SiOCH, modeled as methylated amorphous SiO$_2$ with 2.8 Si-CH$_3$ and 1.4 OH per nm², RuO4 adsorbed on a full inhibitor layer of butanoic acid (bound by nPrCOOH + OH* → C4H7O2* + H2O; 0.7 per nm²), supercell area of 1.45 nm² by rev-vdW-DF2//r2SCAN+rVV10 (remark: not checked against measurements; one patch of a glass that a learned potential made; the slab may have a lower form) -> ΔE$_{ads}$ for the molecularly adsorbed state (negative = stable) -0.27 eV